First-principles data

| Formula | Space group | System | Functional | Theoretical bandgap energy [eV] |
|---|---|---|---|---|
| VSi2O6 | C2/c | (001) surface, 7.5 Å film | r2SCAN | 0.0 |